compound & system & method & remark & IIR per cell (E ⊥ surface) [km/mol] \\
\hline
α-cristobalite SiO2(101) with 4.9 single silanols per nm² & band of the bend of OH bonded to Si (mixed with the Si-O stretch of OH bonded to Si; motion of the slab's own bonds; the lower in wavenumber of 2 such; one mode per cell) at the reacting site after the step Y-O-H* + HfCl4 → Y-O-HfCl3* + HCl (earlier: YCp3 binds at O-H and loses Cp as CpH, then H2O replaces the grafted group's Cp with OH, releasing CpH (twice)), 1.6 nm² cell & r2SCAN+rVV10 & not checked against measurements; one OH had gained or lost an atom beforehand, which the equation doesn't show; the product may have lower forms; less sure, as it couples to atoms that were held & 17 \\